hafnium titanium selenide (Hf2TiSe6) (R-3, rhombohedral), two-dimensional structure, thickness 1 layer / PBE+D3(BJ) / energy of cleavage: 0.5 J/m^2